Calculated properties

Task: estimate the r2SCAN ΔSCF result for the nitrogen-aluminum pair (NB–AlB) in h-boron nitride (P6_3/mmc) (at the measured lattice, charge +2, atom: Al with 4 N at 1.74 to 1.99 Å, part of the defect) (remark: such values missed their lab check, which had only other elements).
Answer: Al 2p core-level binding energy shift relative to substitutional Al on the B site in charge state 0 2.54 eV, Al 2p initial-state CLS vs. Al_B (q = 0) 2.58 eV and final-state relaxation contribution to the Al 2p BE shift (reference: Al on the B sublattice at charge 0) -0.04 eV

Task: estimate the DFT-r2SCAN result for an O atom (bonded to 2 In and 1 Ga; 3.21 Å from the defect) at an O vacancy (charge 0; the missing O was bonded to 2 In, 1 Ga and 1 Zn; nearest metals In at 1.7 Å, In at 1.9 Å, Zn at 2.6 Å, Ga at 3.2 Å and Ga at 3.3 Å) in amorphous phase of In-Ga-Zn-O with 5:1:3 cation stoichiometry (remark: not checked against measurements; a learned potential made the glass; with the core hole its sign may differ).
Answer: initial-state O 1s core-level binding energy shift relative to the O average in the defect-free film -0.39 eV and initial-state oxygen 1s core-electron binding energy minus that of the same atom without the defect -0.28 eV

Task: estimate the LAK on r2SCAN geometries result for a Zn atom (bonded to 4 O; 2.78 Å from the defect) at interstitial H (charge -1; as a hydroxyl; nearest metals Ga at 2.4 Å, Zn at 2.6 Å, Zn at 2.7 Å, Zn at 2.8 Å and Zn at 2.8 Å) in non-crystalline Ga-Zn oxide of metal composition Ga:Zn = 1:5 (remark: such values missed their lab check; a learned potential made the glass; metals trap two of the electrons, and in HSE06 such forms are almost never as stable as charge +1; includes a lasting rearrangement of the glass).
Answer: ⁶⁷Zn quadrupole coupling C_Q (eQV_zz/h) 28.0 MHz

Q: What does r2SCAN+rVV10//rev-vdW-DF2 give for dissociation of adsorbed SiH2I2 into SiHI2* and H* on Si-terminated MoSi2(112) (tetragonal phase) bearing 4.0 N(CH3)2 per nm² (1.24 nm² cell) (remark: the same calculation in rev-vdW-DF2 missed its lab check on clean surfaces' barriers)?
A: The forward barrier E_a,fwd, referenced to the adsorbed reactant is 0.97 eV and the transition-state energy relative to the gas-phase reactant is 0.54 eV.

Task: estimate the G0W0@ωB97X-D3(BJ)//ωB97X-D3(BJ) result for gaseous Zr(vinyl)(NMe2)3 (name: tris(dimethylamido)(vinyl)zirconium) (remark: not checked against measurements).
Answer: vertical ionization energy from occupied level 7 (counted from the HOMO, degenerate levels as one) 13.0 eV, vertical ionization energy from occupied level 8 (counted from the HOMO, degenerate levels as one) 13.8 eV, vertical ionization energy from occupied level 9 (counted from the HOMO, degenerate levels as one) 14.6 eV, vertical ionization energy from occupied level 10 (counted from the HOMO, degenerate levels as one) 15.0 eV, vertical ionization energy from occupied level 11 (counted from the HOMO, degenerate levels as one) 15.4 eV and vertical ionization energy from occupied level 12 (counted from the HOMO, degenerate levels as one) 15.9 eV

Task: estimate the HISS result for O vacancy in the vicinity of the a-Al2O3/a-ZrO2 interface (0.1 Å into the amorphous Al2O3 from interface 1, at a site bonded to 2 Al + 1 Zr) (remark: one site in one model; a metastable level in HSE06; the glass itself may hold the carrier; includes a wider rearrangement of the stack; not converged with the cell's size; a lower structure may be missing; the same calculation in HSE06 missed its lab check).
Answer: +2/+1 trap level above the valence band edge of amorphous ZrO2 5.33 eV

Task: estimate the RPBE on r2SCAN geometries result for Ir migration by the vacancy mechanism in TiN (Fm-3m) (on N's site, paired with a vacancy of N, rich limits set by the pure elements or spontaneous vacancies, ignoring other compounds) (remark: the same calculation in r2SCAN missed its lab check; diffusion in real samples may be far faster).
Answer: Q with thermal equilibrium vacancies (Ti-rich limit) 2.75 eV and Q with thermal equilibrium vacancies (N-rich limit) 4.51 eV

Q: What does r2SCAN + T-matrix give for calcium incorporated on the silicon sublattice (CaSi) in 4H-silicon carbide (4H polytype, quasi-cubic (k) Si site, charge -2) (remark: not checked against measurements; the defect's scattering is probably a little low; a charged defect's resonance can depend on the cell's size)?
A: The lowest phonon scattering resonance frequency (sharp or broad) from phase-shift analysis is 5.0 THz.

Q: What does optB88-vdW//rev-vdW-DF2 give for the reaction AlH3(N(CH3)3)* → AlH2(N(CH3)3)* + H* on Al/Co-terminated CoAl(110) precovered with 6.6 Cl per nm² (0.91 nm² cell) (remark: the same calculation in rev-vdW-DF2 missed its lab check on clean surfaces' barriers; the layer rearranges into a higher form than its reference, and a lower one may exist)?
A: The forward barrier E_a,fwd, referenced to the adsorbed reactant is 0.19 eV, the transition-state energy relative to the gas-phase reactant is -2.54 eV and the transition-state energy relative to that on the clean surface, both referenced to the gas phase is 0.69 eV.

Task: estimate the DFT-PBEsol result for the band of the C-H stretch of CH bonded to three C (16 modes per cell) on diamond(100)-(2×1), with one H on each dimer atom (1.0 nm² cell).
Answer: mean bond length ⟨r⟩ of the stretching bonds 1.106 Å

Q: What does ωB97M-V//ωB97X-D3(BJ) give for the gas-phase dissociative ionization e⁻ + ZrCp(NMe2)3 → ZrCp(NMe2)2 + NMe2⁺ (rearranged) + 2 e⁻ (remark: not checked against measurements)?
A: The thermodynamic energy threshold E_thr at 0 K is 9.30 eV.

Q: What does HSE06 on r2SCAN+rVV10 geometries give for Hf0.5Zr0.5O2:(La,P) in the polar Pca2₁ phase, on 3.12% and 3.12% of cation sites respectively (stress-free, one quasi-random Hf15Zr15LaPO64 cell) (remark: not checked against measurements)?
A: The calculated band-gap energy (counting any defect levels) is 5.41 eV.

Task: estimate the rev-vdW-DF2//r2SCAN+rVV10 result for the reaction In(CH3)3(g) + H* → In(CH3)2* + CH4(g) (exchange with a surface group; the molecule's C atom bonds to the surface group's H atom, and the rest of the molecule stays on the surface) at a surface In atom on hydrogen-terminated InN(0001) surface (H on three top atoms in four, 1.30 nm² cell) (remark: not checked against measurements; a carrier lies partly on the slab's underside; other bonds change too; the product isn't quite the equation's).
Answer: energy of the adsorbed products relative to the separated reactants, before desorption -1.78 eV

Task: estimate the DFT-PBEsol result for O diffusion along the Σ7 (321)[-111] symmetric tilt grain boundary in bcc Mo (remark: the same calculation in r2SCAN missed its lab check).
Answer: ΔE_sub of O relative to the most stable O state there 1.27 eV and interstitial oxygen energy relative to the most stable oxygen state there 0.00 eV

Task: estimate the DFT-HSE06 result for the vacancy-lanthanum pair (VO–LaZr) in HZO (HfZrO4) (Pc) (on the O site with 1 Hf + 2 Zr neighbours at a mean 2.11 Å, net spin 1 μB at charge 0 and 0 μB at charge -1) (remark: such energies were too low in their lab check).
Answer: vertical emission energy for radiative capture of an electron by the defect in charge state 0 0.26 eV and vertical excitation energy from the defect level to the CBM, initial charge state -1 1.91 eV

Task: estimate the RPBE on rescaled r2SCAN geometries result for the C-O pair (C off-centre on a vacant Ni site and O off-centre on a vacant Ni site) in NiAl (Pm-3m) (CsCl type structure, 108-site supercell, 5.20 Å apart, on lattice sites 4.96 Å apart, sharing no host neighbours, C beside 1 Ni and 4 Al, O beside 4 Al and 1 Ni) (remark: not checked against measurements; the lone C has another site of nearly the same energy; may include binding to the vacancies beside the guests).
Answer: E_b (positive if bound) 0.071 eV

Task: estimate the DFT-r2SCAN result for Ru (Fm-3m) (in biaxial tension in (111), equal strains in the plane, free along its normal) (remark: not checked against measurements; run without spin, though a magnetic state lies lower at the highest stress; in r2SCAN an instability sets in before the peak).
Answer: theoretical biaxial strength at the first true-stress peak 44.3 GPa, biaxial engineering strain at peak stress 14 % and σ_ideal/M_biaxial 0.059

Task: estimate the RPBE//rev-vdW-DF2 result for the surface reaction AlH(ads) → Al(ads) + H(ads) on Al/Ru-terminated RuAl(110) (remark: this method puts whole depositions too far uphill).
Answer: ΔE_rxn (species adsorbed separately) -0.21 eV

Task: estimate the r2SCAN+rVV10 result for an F atom (in C5H2F6O2; bonded to C; one of 6 alike) of reacted hexafluoroacetylacetone (enol) (turned into C5H3F6O3 (with OH from the slab, on Ge)) on Ge(100)-(2×1) with every dimer capped by one OH and one H, the OH groups aligned on one side of the row (coverage 0.78 per nm²) (remark: other products may be lower).
Answer: bonded F–C distance 1.34 Å and height along the surface normal, measured from the adsorbate-free slab's topmost heavy atom 1.2 Å

Task: estimate the DFT-r2SCAN result for an O atom (bonded to 1 In and 2 Ga; 3.56 Å from the defect) at an O vacancy (charge 0; the missing O was bonded to 1 In and 2 Ga; nearest metals Ga at 1.5 Å, In at 1.6 Å, Ga at 2.6 Å, Ga at 3.3 Å and In at 3.4 Å) in amorphous In-Ga oxide (In:Ga = 1:1) (remark: such values missed their lab check; a learned potential made the glass).
Answer: ¹⁷O NMR quadrupolar coupling parameter C_Q 5.28 MHz and quadrupolar asymmetry 0.66

Task: estimate the r2SCAN ΔSCF result for an O atom (neighbours Ga at 1.81 Å (which has 4 O), Zn at 1.90 Å (4 O), Zn at 1.99 Å (4 O)) in non-crystalline Ga-Zn oxide of metal composition Ga:Zn = 1:1 (defect-free, quenched sample 6) (remark: not checked against measurements; a learned potential made the glass).
Answer: oxygen 1s core-level binding energy minus its mean value in the film without defects -0.13 eV

Task: estimate the r2SCAN+rVV10 result for ZrO2:(Mg,Mo) in the polar Pca2₁ phase, on 6.25% and 6.25% of cation sites respectively (stress-free, one quasi-random Zr28Mg2Mo2O64 cell) (remark: not checked against measurements).
Answer: a-axis lattice constant 5.264 Å, b-axis lattice constant 5.035 Å and c-axis lattice constant 5.069 Å

Q: What does DFT-r2SCAN give for an O atom (bonded to 3 In and 2 Zn; 3.41 Å from the defect) at interstitial H (charge +1; as a hydroxyl; nearest metals Zn at 2.4 Å, In at 2.7 Å, In at 2.8 Å, In at 3.0 Å and In at 3.5 Å) in non-crystalline In-Zn oxide of metal composition In:Zn = 5:1 (remark: not checked against measurements; a learned potential made the glass; without the cell's charged background, about 0.2 eV higher per unit of positive charge; with the core hole its sign may differ)?
A: The initial-state O 1s core-level binding energy shift relative to the O average in the defect-free film is 0.09 eV and the initial-state oxygen 1s core-electron binding energy minus that of the same atom without the defect is -0.03 eV.

Task: estimate the B3LYP-D4/C-PCM with 12 explicit outer waters result for [Zr(C3H4O3)(H2O)6]²⁺(aq) (square antiprismatic, singlet, ligand bound by 1 alcohol O and 1 carboxyl O; ligand, in any protonation state: L-lactate).
Answer: d_mean(Zr–O_alc) 2.031 Å, average Zr–O(carboxyl) bond length 2.176 Å, mean Zr–O(water) bond distance 2.280 Å, n_HB donated to outer-shell waters 11 and number of H-bonds accepted by the solute from the outer waters 3